Q: What does harmonic transition-state theory on rev-vdW-DF2 give for the reaction AlFI3* → AlI3* + F* on Al/Rh-terminated RhAl(110) (remark: this method missed its lab check on barriers; only an estimate, as no saddle converged; further bonds break past the saddle)?
A: The log10(k_rev/s⁻¹) at 300 °C, per site at unit coverages is 10.3.

Task: estimate the ωB97M-V//r2SCAN+rVV10 result for the ligand transfer F* + AlCl3 → Cl* + AlFCl2, which hands Cl to a top Zr atom (originally bonded to 6 F) on (100) face of β-ZrF4 (1.54 nm² cell) (remark: r2SCAN+rVV10 missed its lab check on barriers; a higher saddle may lie on the way; a lower path may exist).
Answer: barrier height measured from the adsorbed state 0.05 eV, transition-state energy vs. reactants at infinite separation -1.70 eV, E_a,rev (from the adsorbed products) 0.14 eV and effective activation energy E_a,eff (largest uphill climb from any state to a later one, desorption included) 1.89 eV

Q: What does r2SCAN give for Cu-doped Σ7 (0001) twist grain boundary in hcp Ru (one solute atom per 1.33 nm²) (remark: not checked against measurements)?
A: The energy change on moving the solute from a substitutional site in bulk Ru to its most stable site on either fracture surface is -0.87 eV.

Q: What does r2SCAN + T-matrix and Boltzmann transport give for oxygen on the phosphorus site in zinc-blende indium monophosphide (charge +1, no free-carrier scattering, 1e20 defects/cm³) (remark: this method missed its lab check on dopants that give free carriers; the defect's scattering is probably a little low; the change in the bonds probably reaches beyond the atoms calculated)?
A: The average phonon-defect scattering rate at 0.5 THz due to force-constant changes only is 0.0038 ns⁻¹, the average phonon-defect scattering rate at 1 THz due to force-constant changes only is 0.21 ns⁻¹, the average phonon-defect scattering rate at 1.5 THz due to force-constant changes only is 3.3 ns⁻¹, the average phonon-defect scattering rate at 2 THz due to force-constant changes only is 26 ns⁻¹ and the average phonon-defect scattering rate at 3 THz due to force-constant changes only is 26 ns⁻¹.